Simulation summary

DFT (LDA) run on VTaAs2Br2, 2D form, in-plane ε_xx = ε_yy = +1% (remark: doubtful) finished: work function Φ = 4.25 eV
DFT-PBEsol run on villiaumite (NaF) finished: computed E_g (direct) = 6.347 eV; vs experiment: band gap 11.6 eV (NaCl structure)
MACE-MPA-0 (machine-learned potential) run on In3N2As in Imm2 finished: volume = 19.5 Å³ per atom
DFT-PBE run on Mn2AuAl in P4/mmm finished: ρ = 9.149 g/cm3, mean nearest-neighbour (NN) spacing = 2.696 Å, a-axis length = 3.318 Å, unit-cell parameter c = 5.503 Å, average Al-site bond length (10 nearest neighbors) = 2.710 Å